Calculated properties

Within HISS+SOC, the (11$\bar{2}$0) surface of rhombohedral BrCa$_4$IN$_2$ in R$\bar{3}$m (thickness t = 7.4 Å) is found to have an ionisation energy of 3.99 eV. The (11-20) surface of CuBiS2 in R-3m (6.3 Å film) was studied in DFT (PBEsol), where its ionisation energy equals 5.01 eV. Within HISS+SOC, the (11-20) surface of BaCaAs2 in P-6m2 (11.8 Å film) is found to have an ionisation energy of 3.11 eV. The (110) surface of tetragonal mercury zinc telluride (HgZnTe$_2$) in I$\bar{4}$2d (thickness t = 6.7 Å) was studied in DFT (r2SCAN), where its ionisation energy equals 5.31 eV. Within hybrid DFT (HSE06), a sheet of Ni2Se3S is found to have an ionisation energy of 5.39 eV. The (100) surface of PbSe2 in I4/mcm (6.4 Å film) was studied in DFT (r2SCAN), where its ionisation energy equals 5.04 eV. Within DFT (r2SCAN), the (010) surface of ScInGa2N4 in C2/m (6.3 Å film) is found to have an ionisation energy of 4.47 eV. Within DFT (r2SCAN), the (11$\bar{2}$0) surface of rhombohedral potassium lithium thallium antimonide (KLiTlSb) in R3m (thickness t = 9.4 Å) is found to have an ionisation energy of 3.44 eV.